Simulation summary

| compound | space group | system | theory | remark | result |
|---|---|---|---|---|---|
| La2PTe | R3m | neutral Te_{P}, 28-atom cell, chemical potentials of the pure elements | LDA | doubtful: it includes the strain energy of another functional's geometry | formation energy -0.1 eV |
| NbCa5N4F2 | Amm2 | neutral v_{F}, 36 atoms/cell | LDA | - | density of states within about 0.4 eV of the Fermi level 0.133 states/eV per atom |
| SnPt4Pd4 | I4/mmm | - | optPBE-vdW | - | volume 16 Å³ per atom |
| Li2MnTeO6 | C2 | (100) surface, 7.1 Å film | PBEsol | - | net magnetic moment 0.3 μB per atom |
| Sr2Ni2Sn2N | C2/m | (010) surface, 4.2 Å film | r2SCAN | - | density of states within about 0.2 eV of the Fermi level 0.653 states/eV per atom |
| (10-10)-oriented Cu2Ti surface | P6_3/mmc | 12.5 Å slab | PBEsol | - | work function 4.1 eV |
| GaIn5N6 | R3 | O_{N} (site 4 of 4), 1-in-12 replacement | MACE-MPA-0+D3(BJ) (machine-learned potential) | - | substitution energy -2.5 eV |
| Ir5Fe | P4/mmm | Ni_{Fe}, 1-in-8 replacement | r2SCAN | doubtful | substitution energy 0.1 eV |
| MoZr2B6 | P6/mmm | - | SevenNet-0 (machine-learned potential) | - | bulk modulus 251 GPa |
| FeMn3Hf2 | R-3m | neutral Hf_{Fe}, 24 atoms/cell | r2SCAN | - | mean outward shift of the defect site's first shell of neighbours 0.083 Å; largest shift of a host atom 0.085 Å |
| (100)-oriented K2HOCl surface | P2_1/m | 12.1 Å slab | HSE06 | - | surface energy 0.2 J/m² |
| (010)-oriented Cs2Sb surface | Pnma | 9.5 Å slab | HISS | doubtful | electron affinity 1.2 eV |